At the r2SCAN+rVV10 level, the (120) surface of Ta9O21(PO4) [I-4] (remark: about 2.4 eV less on a face of like energy; a learned potential puts a cut that couldn't be used 0.17 J/m² lower) shows an electron affinity χ from a semilocal functional of 4.95 eV and a semi-local DFT ionization potential (IP) of 8.27 eV.
According to r2SCAN+U, triclinic Ti12Na2O25 [P1] has a magnetic moment of 0.0 μB per atom.
According to r2SCAN+rVV10, orthorhombic Pd3Nb2Se8 [Pbam] has a mass density of 6.50 g/cm3, an E_compound − E_competing phases of -37 meV/atom and a cohesion energy of 4.45 eV/atom.
According to HSE06+D3, rhombohedral ordered ZnTe0.5Se0.5 [R3m] has a computed Eg of 1.6 eV. Experiment gives ZnTe0.5Se0.5 (alloy, F-43m) a band gap of 2.3 eV.
According to r2SCAN+rVV10, cubic MoBaO3 has a mean atomic volume of 13 Å³ per atom.
According to r²SCAN, hexagonal SnPdNd [P-62m] has a mass density of 8.87 g/cm3, an E_compound − E_competing phases of -73 meV/atom and an electronic density of states at the Fermi level N(EF) of 0.32 per eV per atom.
At the HSE level, cubic MgLu2Te4 [Fd-3m] shows a computed lowest direct bandgap of 1.40 eV and a computed E_gap with SO coupling of 1.07 eV.
According to revTPSS, Y8OsSi7O28 [Cm] has a formation energy per atom of -3.1 eV/atom.
At the r²SCAN level, the (11-21) surface of SrPd2Pt3 [P6/mmm] shows a specific surface energy of 1.5 J/m2.
According to r²SCAN, delta-Ce11O20 has a mass density of 6.76 g/cm3, an E_compound − E_competing phases of -2 meV/atom and a cohesion energy of 6.99 eV/atom.
According to r²SCAN, tetragonal ScNiBa2PO3 [P4/nmm] has an elongation of the crystal's equilibrium form of 1, a Wulff shape flatness of 1.45, a largest {hkl} Wulff area fraction of 64 %, an average surface energy of the equilibrium crystal shape of 0.72 J/m2, a formation energy E_f of 5 nm NPs of -2.477 eV/atom and an equilibrium crystal shape (ECS) sphericity Ψ of 0.84.
At the HSE level, Ge3Sb4O12 [I-43d] shows a computed Eg of 4.8 eV.